Computed values

Q: What does r2SCAN+D3(BJ) give for Te-site Mo (MoTe) (site 2 of 5) in Ga7Te10 in R32, #155 (substitution level 1/20)?
A: The theoretical width of the largest electronic gap close to EF is 0.985 eV and the theoretical ε(lowest unoccupied) − ε(highest occupied) is 0.985 eV.

Task: estimate the HSE06 result for As-site Se (SeAs) in AlB3P3As in Pm, #6 (substitution level 1/8).
Answer: theoretical width of the largest electronic gap close to EF 0.863 eV and theoretical ε(lowest unoccupied) − ε(highest occupied) 0.000 eV